Simulation summary

| formula | symmetry | theory | remark | formation enthalpy [eV atom⁻¹] |
|---|---|---|---|---|
| Be3Cd3SeTe5 | P3m1, No. 156 | LDA | - | -0.28 |
| Zn6ZrO8 | Fm-3m, No. 225 | vdW-DF2 | - | -1.85 |
| ordered AgIn0.5Al0.5SSe | C2, No. 5 | HSE06 | - | -0.69 |
| Nb2RhSi2 | P4/mbm, No. 127 | optB88-vdW | - | -0.59 |
| Ba3CaFe2Se9 | P3m1 | HSE06 | not the ground state | -1.15 |
| ordered SnS0.8Se0.2 | R-3m, No. 166 | LDA | - | -0.46 |
| LiAlH2 | Cmcm, No. 63 | LAK | doubtful: it includes the strain energy of another functional's geometry | -0.13 |
| VTa2NbC4 | Cmmm, No. 65 | r²SCAN | - | -0.67 |
| Al3NPAs | Imm2, No. 44 | PET-OMat-S (machine-learned potential) | - | -0.59 |
| ordered Mg0.25Cd0.75O | Pmmm, No. 47 | r²SCAN | - | -1.62 |
| PbNb2O6 | C2/m, No. 12 | LDA | - | -2.71 |
| ZrHf2B6 | P6/mmm, No. 191 | LDA | doubtful: it includes the strain energy of another functional's geometry | -1.16 |